Within LAK with a full core hole on r2SCAN geometries, an O atom (of a hydroxyl; neighbours Ga at 2.02 Å (which has 6 O), In at 2.23 Å (5 O), In at 2.48 Å (5 O); H at 0.981 Å; 0.98 Å from the defect) at interstitial H (charge +1; as a hydroxyl; nearest metals In at 2.3 Å, Ga at 2.4 Å, In at 2.5 Å, Ga at 2.6 Å and Ga at 2.9 Å) in a-InGaZnO4 (1 eV smearing, energy calibration from the experimental ZnO peak position) (remark: such values missed their lab check; a learned potential made the glass) is found to have an onset of the O K-edge absorption (where the cross-section reaches 0.25 Mb) of 533.53 eV, a centroid of the O K-edge absorption (over 528 to 548 eV) of 539.37 eV, a peak energy of the O K-edge absorption (1st of 2 peaks) of 536.5 eV and a peak energy of the O K-edge absorption (2nd of 2 peaks) of 540.3 eV.